* ScV2N3 [Immm]: DFT-LDA (remark: doubtful: it includes the strain energy of another functional's geometry) formation energy -1.90 eV atom⁻¹